crystal; symmetry; method; mean density of states in a window of roughly ±0.2 eV centred on EF [states/eV per atom]
Cu2NiTi; P21/m, #11; LDA; 0.695
SrLaPt2P2; P-3m1; r2SCAN; 0.195